compound & space group & method & result \\
\hline
intermetallic Mn3Ni5 & Cmmm, #65 & DFT (r2SCAN) & shortest Mn–Ni bond length 2.49 Å \\
barium strontium indium nitride BaSr2InN & P4/mmm, #123 & r2SCAN+rVV10 & shortest Sr–N bond length 2.62 Å; shortest Ba–N bond length 2.81 Å; shortest Ba–In bond length 3.71 Å \\
SO2F2 & P41212, #92 & r2SCAN+rVV10 & shortest S–O bond length 1.41 Å; shortest S–F bond length 1.54 Å \\
rubidium lithium indium arsenide Rb2LiInAs2 & Ibam, #72 & r2SCAN+rVV10 & shortest In–As bond length 2.71 Å; shortest Li–As bond length 2.79 Å; shortest Rb–As bond length 3.48 Å \\
intermetallic NbPd4Cu & C2/m, #12 & DFT (r2SCAN) & shortest Nb–Pd bond length 2.66 Å; shortest Pd–Cu bond length 2.67 Å \\
intermetallic PtBe & Pm-3m, #221 & DFT (r2SCAN) & shortest Pt–Be bond length 2.45 Å \\
beta-Eu2SiO4 & - & DFT (r2SCAN) & shortest Si–O bond length 1.62 Å; shortest Eu–O bond length 2.39 Å \\
intermetallic La2PtIn3 & P63/mmc, #194 & DFT (r2SCAN) & shortest Pt–In bond length 2.86 Å; d_NN(La–La) 3.23 Å \\
chromium iron carbide Cr2FeC & Pnma, #62 & DFT (r2SCAN) & shortest Fe–C bond length 1.91 Å; shortest Cr–C bond length 2.08 Å \\
potassium magnesium sulfide K2Mg2S3 & C2/c, #15 & r2SCAN+rVV10 & shortest Mg–S bond length 2.43 Å; shortest K–S bond length 3.01 Å \\
intermetallic TiNiIrGa & F-43m, #216 & DFT (r2SCAN) & shortest Ni–Ga bond length 2.60 Å; shortest Ti–Ir bond length 2.60 Å; shortest Ti–Ni bond length 2.60 Å \\
GdCuGa3 & I4mm & DFT (r2SCAN) & shortest Cu–Ga bond length 2.34 Å; shortest Gd–Ga bond length 3.07 Å \\
Zr6FeZn & C2/m & DFT (r2SCAN) & shortest Zr–Fe bond length 2.47 Å; shortest Zr–Zn bond length 2.89 Å \\
potassium barium cadmium oxide K2BaCd2O4 & C2/m, #12 & DFT (r2SCAN) & shortest Cd–O bond length 2.10 Å; shortest Ba–O bond length 2.67 Å; shortest K–O bond length 2.74 Å \\
intermetallic CaPdIn2 & Cmcm, #63 & DFT (r2SCAN) & shortest Pd–In bond length 2.77 Å; shortest Ca–Pd bond length 2.94 Å \\
intermetallic Ba12Ag5In & Immm, #71 & DFT (r2SCAN) & d_NN(Ag–Ag) 2.85 Å; shortest Ba–Ag bond length 3.41 Å; shortest Ba–In bond length 3.77 Å \\
vanadium nickel antimonide VNi6Sb & P4/mmm, #123 & DFT (r2SCAN) & d_NN(Ni–Ni) 2.46 Å; shortest V–Ni bond length 2.46 Å; shortest Ni–Sb bond length 2.55 Å \\
yttrium indium fluoride YIn2F4 & I4/mmm, #139 & DFT (r2SCAN) & shortest In–F bond length 2.17 Å; shortest Y–F bond length 2.17 Å \\
Hf2FeCoIr2Ga2 & P-4m2, #115 & DFT (r2SCAN) & shortest Fe–Ga bond length 2.68 Å; shortest Hf–Co bond length 2.68 Å; shortest Hf–Fe bond length 2.68 Å; shortest Hf–Ir bond length 2.68 Å; shortest Ir–Ga bond length 2.68 Å \\
La2YScSe6 & P21/c & r2SCAN+rVV10 & shortest Sc–Se bond length 2.67 Å; shortest Y–Se bond length 2.80 Å; shortest La–Se bond length 2.99 Å \\
La2Ru2Si2C & C2/m & DFT (r2SCAN) & shortest Ru–C bond length 1.89 Å; shortest Ru–Si bond length 2.38 Å; shortest La–C bond length 2.79 Å \\
intermetallic Hf2WAl3 & R-3m, #166 & DFT (r2SCAN) & d_NN(Al–Al) 2.63 Å; shortest W–Al bond length 2.66 Å; shortest Hf–W bond length 3.08 Å \\
intermetallic La2Pd2Au & P4/mbm, #127 & DFT (r2SCAN) & d_NN(Pd–Pd) 2.78 Å; shortest La–Pd bond length 2.90 Å; shortest Pd–Au bond length 3.07 Å \\
KRhBeH6 & P312 & DFT (r2SCAN) & shortest Rh–H bond length 1.65 Å; shortest Be–H bond length 1.69 Å; shortest K–H bond length 2.51 Å \\
intermetallic Ho2Au & Pnma, #62 & DFT (r2SCAN) & shortest Ho–Au bond length 2.86 Å \\
potassium lithium fluoride K3Li2F7 & P2/m, #10 & DFT (r2SCAN) & shortest Li–F bond length 1.83 Å; d_NN(F–F) 1.96 Å; shortest K–F bond length 2.62 Å \\
YSc3Zr2N6 & C2/m & DFT (r2SCAN) & shortest Sc–N bond length 2.22 Å; shortest Zr–N bond length 2.27 Å; shortest Y–N bond length 2.35 Å \\
alpha-ThNi2P2 & - & DFT (r2SCAN) & shortest Ni–P bond length 2.20 Å; shortest Th–P bond length 2.89 Å \\
Rb4SnGeTe6 & P1, #1 & r2SCAN+rVV10 & shortest Ge–Te bond length 2.53 Å; shortest Sn–Te bond length 2.69 Å; shortest Rb–Te bond length 3.62 Å \\
samarium uranium selenide Sm2USe5 & Pnma, #62 & r2SCAN+rVV10 & shortest U–Se bond length 2.77 Å; shortest Sm–Se bond length 2.97 Å \\
Co(NO3)2·2H2O & P21/c & r2SCAN+U+rVV10 & shortest H–O bond length 0.97 Å; shortest N–O bond length 1.22 Å; shortest Co–O bond length 2.04 Å \\
intermetallic Ca3Cu2Al7 & R-3m, #166 & DFT (r2SCAN) & shortest Cu–Al bond length 2.52 Å; d_NN(Al–Al) 2.75 Å; shortest Ca–Cu bond length 3.20 Å; shortest Ca–Al bond length 3.26 Å \\